[DFT (LDA)] rhombohedral GaAlAsSb (space group No. 160), +2% biaxial strain in the (0001) plane: calculated band gap = 0.00 eV
[DFT-PBEsol] cubic Ba₂RuSnO₆ (space group No. 225), at 6 GPa: mean atomic volume = 12.9 Å³ per atom
[DFT-PBEsol] trigonal Mg₄S₃Te (space group No. 156): ΔH_f = -1.23 eV atom⁻¹
[PET-OMat-S (machine-learned potential)] tetragonal SnPb₂CGe₂ (space group No. 119): B_0 = 49 GPa
[PET-MAD-S 1.6 (machine-learned potential)] hexagonal close-packed Ir, -1% biaxial strain in the (0001) plane: lowest ω_opt(Γ) (< 0 if imaginary) = 101.2 cm-1
[DFT-PBE] cubic RbMgF₃ (space group No. 221) (remark: doubtful: it includes the strain energy of another functional's geometry): ΔH_f = -3.22 eV atom⁻¹
[DFT (r2SCAN)] NbSSe, sheet, +4.5% uniaxial strain in its plane, at right angles to a shortest lattice vector: calculated band gap = 0.00 eV
[DFT-PBEsol] tetragonal CePd₂Si₂ (space group No. 139): ρ = 7.968 g/cm^3, average nearest-neighbor distance = 2.546 Å, lattice parameter a = 4.131 Å, unit cell dimension c = 9.994 Å, average nearest-neighbor distance at the 16-coordinate Ce site = 3.194 Å; vs experiment: a = 4.237, c = 9.888 Å (ThCr2Si2 type, powder diffraction)